DFT results

With r2SCAN meta-GGA, we obtain for Ca2 O6 Ta1 V1 in P4/mmm a density of states within about 0.4 eV of the Fermi level of 0.163 states/eV per atom, a spin polarisation near the Fermi level of 93.35 % and a largest spin moment on one atom of 1.730 μB. With SCAN, we obtain for Ni3Cd3S4 in Pm (remark: doubtful) a density of states within about 0.4 eV of the Fermi level of 0.312 states/eV per atom. Calculations on Ge substituting for Ga in LiPdGaCl6 in P-31c (1 in 4) with DFT (PBEsol) yield a density of states within about 0.4 eV of the Fermi level of 0.459 states/eV per atom. With DFT (PBE), we obtain for O_N (site 2 of 2) in C1 Hf3 La2 N4 in R-3m (25% O) a density of states within about 0.4 eV of the Fermi level of 0.255 states/eV per atom. Calculations on C_P (next to 6 Al) in Al2 P3 Sc1 in P-6m2 (1 in 12) with DFT (PBEsol) yield a density of states within about 0.4 eV of the Fermi level of 0.309 states/eV per atom. Calculations on Zr2InC MAX phase with revTPSS yield a density of states within about 0.4 eV of the Fermi level of 0.333 states/eV per atom. With r2SCAN meta-GGA, we obtain for Cr3Si (trichromium silicide) in Pm-3n a density of states within about 0.4 eV of the Fermi level of 0.650 states/eV per atom. With r²SCAN+rVV10, we obtain for Cu_Fe in Fe (elemental iron) in Fm-3m (1 in 27) (remark: doubtful: the cells may be in different spin or electronic states, so their differences needn't come from the stated change) a density of states within about 0.4 eV of the Fermi level of 0.843 states/eV per atom, a spin polarisation near the Fermi level of -64.78 %, a net spin moment of the cell of 73 μB and a largest spin moment on one atom of 2.937 μB. With GFN1-xTB (tight binding), we obtain for neutral V_Si (next to 1 Ge and 3 Sn) in ordered Si0.5Ge0.375Sn0.125 in P3m1 (32-atom cell) a density of states within about 0.4 eV of the Fermi level of 0.300 states/eV per atom. Calculations on neutral V_Be (site 2 of 3) in Be12 Pt1 in I4/mmm (52-atom cell) with PW91 yield a density of states within about 0.4 eV of the Fermi level of 0.149 states/eV per atom. With DFT (PBE), we obtain for Ga substituting for Si (site 2 of 2) in SnSi2Ge3 in P3m1 (1 in 8) a density of states within about 0.4 eV of the Fermi level of 0.118 states/eV per atom. With DFT-LDA, we obtain for neutral V_Al (site 4 of 4) in Al9 Nb2 Ti1 in C2/m (24-atom cell) a density of states within about 0.4 eV of the Fermi level of 0.450 states/eV per atom. Calculations on a neutral In vacancy in rock-salt InN in Fm-3m (32-atom cell) with DFT (PBE) (remark: doubtful) yield a density of states within about 0.4 eV of the Fermi level of 0.375 states/eV per atom. With DFT (PBEsol), we obtain for Ag substituting for W in W in Im-3m (1 in 32) a density of states within about 0.4 eV of the Fermi level of 0.485 states/eV per atom. Calculations on Cl_Se (site 3 of 4) in Pt1 S1 Se1 in P3m1 (1 in 12) with rev-vdW-DF2 (remark: doubtful: the average over energy may be far from the value at the Fermi level itself, and can even change the other way) yield a density of states within about 0.4 eV of the Fermi level of 0.231 states/eV per atom. With DFT (PBEsol), we obtain for TaMn2 Laves phase a density of states within about 0.4 eV of the Fermi level of 1.414 states/eV per atom. With r2SCAN meta-GGA, we obtain for NaZn4As3 in R-3m a density of states within about 0.4 eV of the Fermi level of 0.032 states/eV per atom. With LAK, we obtain for Sn_Ge in simple cubic germanium (1 in 32) a density of states within about 0.4 eV of the Fermi level of 0.429 states/eV per atom. With DFT (PBE), we obtain for Pb substituting for In (site 1 of 4) in In in I-43m (1 in 29) a density of states within about 0.4 eV of the Fermi level of 0.456 states/eV per atom. Calculations on neutral V_Al in ordered In0.5Al0.5BP2 in R3m (32-atom cell) with PW91 yield a density of states within about 0.4 eV of the Fermi level of 0.209 states/eV per atom. With DFT-LDA, we obtain for Ga2 N1 P1 in P3m1 a density of states within about 0.4 eV of the Fermi level of 0.073 states/eV per atom. With r2SCAN meta-GGA, we obtain for Mo3CoB3 in Cmcm a density of states within about 0.4 eV of the Fermi level of 0.450 states/eV per atom. Calculations on a neutral Zr-on-Ti antisite in ZrTi2N3 in P-3m1 (24-atom cell) with DFT (PBE) yield a density of states within about 0.4 eV of the Fermi level of 0.379 states/eV per atom. With DFT (PBE), we obtain for PdPt3 in Pm-3m (remark: doubtful) a density of states within about 0.4 eV of the Fermi level of 1.543 states/eV per atom.